Compound, Space group, System, Functional, Remark, Result, experiment
HfMoW2Si4, "Pmmm, no. 47", -, OFR2, -, DOS near EF (about ±0.2 eV) 0.575 states/eV per atom, -
LaCoPb6, "P4/mmm, no. 123", -, r2SCAN+rVV10, -, volume 29 A^3/atom, -
KZnP, "P-6m2, no. 187", on the lattice of RbZnP, GGA-PBEsol, -, bulk modulus 32 GPa, -
Ti4GeN2, Cmcm, +1.5% uniaxial strain along [100], r²SCAN, -, DOS near EF (about ±0.4 eV) 0.466 states/eV per atom; total energy per atom referenced to zero strain 1.991 meV/atom; uniaxial stress σ (positive in tension) 3.462 GPa, -
Ta2MnIn, P4/mmm, -, AM05, -, vL (polycrystal) 4.539 km s⁻¹; transverse wave speed cT in a polycrystalline solid 2.352 km s⁻¹; Debye temperature (elastic) 306.9 K, -
pyrochlore Bi2Sn2O7, Fd-3m, "+2% biaxial strain in the (110) plane, other dimensions held", DD-r2SCANH, -, calculated band gap 4.2 eV, "unstrained Bi2Sn2O7 (phase not stated): optical gap 2.79 eV (powder, direct-transition Tauc plot, UV-vis diffuse reflectance)"
CoPd2Zn, "P4mm, no. 99", +1.5% biaxial strain in the (001) plane, GGA-PBEsol, -, volume 13 A^3/atom, -
OsReO6, -, "two-dimensional crystal, +3.2% biaxial strain in its plane", GGA-PBEsol, doubtful: two programs disagree under PBEsol, total energy per atom referenced to zero strain 36.07 meV/atom, -